Simulation summary

rhombohedral CrTiC$_2$ [R$\bar{3}$m, #166], +1.6% biaxial strain parallel to (0001) | PET-MAD-S 1.6 (machine-learned potential) | energy relative to the unstrained cell: 7.648 meV/atom | mean in-plane stress, positive in tension: 8.126 GPa
monoclinic MoGeSi [Cm, #8] | DFT-LDA | density of states within about 0.2 eV of the Fermi level: 0.123 states/eV per atom
Ca3Fe2O6 [I4/mmm] | PBE+U | volume: 13 Å³ per atom
tetragonal TiZrHf$_2$O$_8$ [P$\bar{4}$2m, #111] | SevenNet-0 (machine-learned potential) | volume: 11 Å³ per atom
tetragonal BiTaNa$_2$O$_6$ [P4/mmm, #123], +2% axial strain in the [100] direction | revPBE (remark: doubtful) | density of states within about 0.2 eV of the Fermi level: 0.146 states/eV per atom
tetragonal PtRuZrSi$_2$ [I$\bar{4}$m2, #119] | DFT (PBEsol) | density of states within about 0.2 eV of the Fermi level: 0.370 states/eV per atom
hexagonal ordered Ge$_{1.5}$Sn$_{1.5}$N$_4$ [P$\bar{6}$, #174], +1.2% biaxial strain parallel to (0001) | DFT (PBE) | strain normal to the (0001) plane: -0.390 %
rhombohedral Al$_6$GaP$_7$ [R3m, #160], keeping the GaAl$_6$As$_7$ lattice | DFT (PBE) | calculated band gap: 1.5 eV